- InAlI4 in I41/a: optB86b-vdW enthalpy of formation -0.59 eV/atom
- K4Os2TaNbO12 in I41/amd: HSE06+D3 calculated Eg 1.63 eV
- BaAg2As2 in I4/mmm: HSEsol ρ 7.38 g/cm^3, decomposition energy ΔEd (compound minus competing phases) -5 meV atom⁻¹
- Ta3Co in I4/mcm: PBE cell volume per atom 16.7 Å3/atom
- MoFe3Si6 in P-4c2: r2SCAN maximum local magnetic moment 1.38 Bohr magnetons, magnetic polarization J 0.18 T, abs(P(EF)) 99 %, E(lowest non-FM order) − E(FM) 40.3 meV per magnetic atom
- NiMn(CN)3 in C2/m: r2SCAN cell volume per atom 13.9 Å3/atom
- Cs2LiGaF6 in P-3m1: r²SCAN+rVV10 enthalpy of formation -3.13 eV/atom
- InI in Pm-3m: HSEsol calculated Eg 0.96 eV
- Ag2F5 in P4/m: r2SCAN reaction energy for F2 evolution 1.57 eV per molecule, weight fraction released as F2 in the first step 6.1 %
- ZrNbSi in Pnma: r2SCAN enthalpy of formation -0.81 eV/atom
- TlMnCl3 in Pnma: r²SCAN+U ρ 4.80 g/cm^3, decomposition energy ΔEd (compound minus competing phases) 9 meV atom⁻¹ [experiment: TlMnCl3 (phase not stated): density 4.76 g/cm³ (immersion in toluene)]
- V2O3F in Imma: r²SCAN+U maximum local magnetic moment 1.47 Bohr magnetons, magnetic polarization J 0.55 T, E(lowest non-FM order) − E(FM) 12 meV per magnetic atom